First-principles data

Compound	Symmetry	System	Theory	Remark	Result
Ti2WNb2C5	No. 160	Sn replacing Nb (site 2 of 2), 1 out of 8	vdW-DF3-opt1	doubtful: the cells may differ in a second way, such as a distortion that only some of them made, so their differences needn't come from the stated change	density of states within about 0.4 eV of the Fermi level 0.321 states/eV per atom
Ag2In	-	(001) film, about 12 Å thick ({0001} on the underlying hexagonal axes)	BEEF-vdW	-	work function 4.42 eV
Co2Ni2Cu	P-3m1	(10-10) surface, 8.5 Å film	optPBE-vdW	-	net moment 0.90 μB/atom
MgHf3Pt2	No. 26	(010) surface, 8.0 Å slab	r2SCAN meta-GGA	-	density of states within about 0.2 eV of the Fermi level 0.852 states/eV per atom